Simulation summary

According to r2SCAN, CaLa$_{2}$Co (space group #166) has a shear modulus of 8.3 GPa, an E of 22.2 GPa, a negative ratio of transverse to axial strain of 0.34, a ρ$_{calc}$ of 4.50 g cm⁻³, a bulk modulus of elasticity of 22.5 GPa and a universal anisotropy index A^U of 1.9.
At the r2SCAN level, SrIrZn2 (space group Cmcm) shows a shear modulus of 22.2 GPa, an E of 58.5 GPa, a negative ratio of transverse to axial strain of 0.32, a ρ$_{calc}$ of 7.98 g cm⁻³, a bulk modulus of elasticity of 52.0 GPa and a universal anisotropy index A^U of 1.3.
At the r2SCAN+rVV10 level, CaSnP (space group P4/nmm) shows a shear modulus of 31.8 GPa, an E of 79.6 GPa, a negative ratio of transverse to axial strain of 0.25, a ρ$_{calc}$ of 4.15 g cm⁻³, a bulk modulus of elasticity of 53.5 GPa and a universal anisotropy index A^U of 1.0.
According to r2SCAN, SrScAu (space group P4/nmm) has a shear modulus of 14.6 GPa, an E of 39.5 GPa, a negative ratio of transverse to axial strain of 0.35, a ρ$_{calc}$ of 6.38 g cm⁻³, a bulk modulus of elasticity of 44.2 GPa and a universal anisotropy index A^U of 0.07.
According to r2SCAN, Ca$_{2}$(SO$_{3}$)$_{2}$·H$_{2}$O (space group #60) has a shear modulus of 25.1 GPa, an E of 65.7 GPa, a negative ratio of transverse to axial strain of 0.31, a ρ$_{calc}$ of 2.54 g cm⁻³, a bulk modulus of elasticity of 55.0 GPa and a universal anisotropy index A^U of 0.68.
According to r2SCAN+rVV10, CoBi3 (space group P21/c) has a shear modulus of 10.1 GPa, an E of 27.4 GPa, a negative ratio of transverse to axial strain of 0.35, a ρ$_{calc}$ of 10.8 g cm⁻³, a bulk modulus of elasticity of 25.0 GPa and a universal anisotropy index A^U of 6.3.
According to r2SCAN, BaPt$_{2}$ZnGa (space group #119) has a shear modulus of 23.2 GPa, an E of 64.0 GPa, a negative ratio of transverse to axial strain of 0.38, a ρ$_{calc}$ of 10.4 g cm⁻³, a bulk modulus of elasticity of 88.8 GPa and a universal anisotropy index A^U of 0.98.
According to r2SCAN+rVV10, SrBi2O4 (space group C2/m) has a shear modulus of 21.0 GPa, an E of 51.4 GPa, a negative ratio of transverse to axial strain of 0.23, a ρ$_{calc}$ of 7.61 g cm⁻³, a bulk modulus of elasticity of 25.7 GPa and a universal anisotropy index A^U of 2.2. Experimentally, SrBi2O4 (C2/m) has a density of 7.392 g/cm³ (from XRD lattice parameters).
At the r2SCAN level, Ta5FeRu4 (space group P4/mmm) shows a shear modulus of 90.3 GPa, an E of 242 GPa, a negative ratio of transverse to axial strain of 0.34, a ρ$_{calc}$ of 14.6 g cm⁻³, a bulk modulus of elasticity of 250 GPa and a universal anisotropy index A^U of 0.14.
According to r2SCAN, LaMgAgSi$_{2}$ (space group #119) has a shear modulus of 48.3 GPa, an E of 121 GPa, a negative ratio of transverse to axial strain of 0.25, a ρ$_{calc}$ of 5.32 g cm⁻³, a bulk modulus of elasticity of 80.8 GPa and a universal anisotropy index A^U of 0.12.
According to r2SCAN+rVV10, Y8Ge3PTe4 (space group R-3m) has a shear modulus of 47.0 GPa, an E of 115 GPa, a negative ratio of transverse to axial strain of 0.23, a ρ$_{calc}$ of 5.66 g cm⁻³, a bulk modulus of elasticity of 69.9 GPa and a universal anisotropy index A^U of 0.62.
According to r2SCAN+rVV10, BaAgSb (space group #187) has a shear modulus of 27.7 GPa, an E of 69.3 GPa, a negative ratio of transverse to axial strain of 0.25, a ρ$_{calc}$ of 6.46 g cm⁻³, a bulk modulus of elasticity of 44.5 GPa and a universal anisotropy index A^U of 0.38.